Simulation summary

Si$_{3}$N$_{4}$/Si(111), N atom (bonded to 3 Si at 1.76 to 1.77 Å; 3.4 Å from the defect's centre; 0.7 Å into the amorphous Si3N4 from the interface) at an N vacancy (charge 0; spin moment 1 μB; 1.2 Å into the amorphous Si3N4 from the interface) in a stack; r2SCAN ΔSCF on HSE06 geometries (remark: atoms' shifts narrowly missed their lab check; one small model of the interface; the mean of any spin-split line); E$_{B}$ − ⟨E$_{B}$⟩ for N 1s (average taken inside the amorphous Si$_{3}$N$_{4}$ without the defect) -0.41 eV